{"compound": "NaBiS2 (11-20)", "space_group": "R-3m, No. 166", "system": "film thickness 6.0 Å", "method": "HSE06@PBE", "ionization potential [eV]": 4.8}
{"compound": "PbSnO2 (11-20)", "space_group": "R3m, No. 160", "system": "film thickness 5.7 Å", "method": "HSE06@PBE", "electron affinity χ [eV]": 3.1}
{"compound": "ScZnAlO4", "space_group": "R3m, No. 160", "system": "-3% biaxial strain in the (0001) plane, indexed on the ordered cell", "method": "HSE06+D3(BJ)", "computed max. energy gap near EF [eV]": 5.092, "computed electronic gap between occupied and empty levels [eV]": 5.092}
{"compound": "1T-TiSe2", "space_group": "P-3m1, No. 164", "system": "As on the Se site (As_Se), dopant: As, 25%", "method": "MS2", "D(E) averaged from about 0.4 eV below to about 0.4 eV above EF [states/eV per atom]": 0.404}
{"compound": "TiVSi4 (010)", "space_group": "P21/m, No. 11", "system": "film thickness 5.3 Å", "method": "PBE", "average nearest-neighbor distance [Å]": 2.465, "slab thickness d between the centres of the outermost atoms [Å]": 3.837, "closest atom–atom distance [Å]": 2.374}
{"compound": "ZrTiSe2Te2", "space_group": "Pm", "system": "sheet, 2 layers", "method": "LDA", "cleavage energy Ecl [J/m²]": 0.4}
{"compound": "InAs", "system": "(110) film, about 13 Å thick, with Sb for the outermost As", "method": "SCAN", "electron affinity χ [eV]": 4.3}
{"compound": "TiSn2O6", "space_group": "C222, No. 21", "method": "PBE", "average electronic part of the relative permittivity": 3.004}